HSE06 on r2SCAN geometries predicts that the vacancy-type Frank partial dislocation in GaAs (gallium(III) arsenide) (space group F4̄3m, cubic) (b = 1/3⟨111⟩, ξ = ⟨110⟩, SF plane (111), best core geometry from the search, dipole configuration under periodic boundary conditions, core spacing 18 Å) (remark: this method missed its lab check) has a highest occupied electronic state of the two cores, referenced to the bulk valence band edge (bulk E_g = 1.36 eV) of 0.10 eV and an E_LUMO − E_VBM(bulk), lowest over both cores (bulk E_g = 1.36 eV) of 1.22 eV.
r2SCAN predicts that 30° Shockley partials in AlP (aluminium phosphide) (space group F4̄3m, cubic) (Burgers vector 1/6⟨112⟩, line along ⟨110⟩, glide plane (111), core structure: glide set, with its core atoms paired along the line, dipole array with cores 19 Å apart) (remark: the same calculation in HSE06 missed its lab check) has a highest occupied electronic state of the two cores, referenced to the bulk valence band edge (bulk E_g = 1.92 eV) of 1.04 eV and an E_LUMO − E_VBM(bulk), lowest over both cores (bulk E_g = 1.92 eV) of 1.85 eV.
dielectric-dependent r2SCAN hybrid on r2SCAN geometries predicts that the perfect screw dislocation in Si (space group Fd-3m) (Burgers vector 1/2⟨110⟩, line along ⟨110⟩, lowest core structure found, dipole array with cores 19 Å apart) (remark: the same calculation in HSE06 missed its lab check) has a highest occupied level relative to the bulk VBM (bulk band gap 1.14 eV) of 0.18 eV and a lowest unoccupied level relative to the bulk VBM (bulk band gap 1.14 eV) of 0.98 eV.
HSE06 on r2SCAN geometries gives the 90° basal-plane Shockley partial in ZnO (zinc(II) oxide) (space group P6₃mc, hexagonal) (Burgers vector 1/3⟨1-100⟩, line along ⟨11-20⟩, glide plane (0001), core structure: glide set, unreconstructed, dipole array with cores 15 Å apart) (remark: this method missed its lab check; the cell has little or no gap, so it may not be converged; an electronic state is unsure; bands overlap or are partly filled) a highest occupied electronic state of the two cores, referenced to the bulk valence band edge (bulk E_g = 2.54 eV) of 1.73 eV and an E_LUMO − E_VBM(bulk), lowest over both cores (bulk E_g = 2.54 eV) of 1.71 eV.
HSE06 on r2SCAN geometries predicts that the vacancy-type Frank partial dislocation in InAs (indium(III) arsenide) (space group F4̄3m, cubic) (b = 1/3⟨111⟩, ξ = ⟨110⟩, SF plane (111), best core geometry from the search, dipole configuration under periodic boundary conditions, core spacing 16 Å) (remark: this method missed its lab check; the cell has little or no gap, so it may not be converged) has a highest occupied electronic state of the two cores, referenced to the bulk valence band edge (bulk E_g = 0.36 eV) of 0.40 eV and an E_LUMO − E_VBM(bulk), lowest over both cores (bulk E_g = 0.36 eV) of 0.54 eV.
HSE06 on r2SCAN geometries predicts that the perfect basal screw dislocation in GaN (space group P63mc) (Burgers vector 1/3⟨11-20⟩, line along ⟨11-20⟩, core structure: glide set, reconstructed with a double period, dipole array with cores 16 Å apart) (remark: this method missed its lab check) has a highest occupied level relative to the bulk VBM (bulk band gap 3.21 eV) of 0.87 eV and a lowest unoccupied level relative to the bulk VBM (bulk band gap 3.21 eV) of 3.17 eV.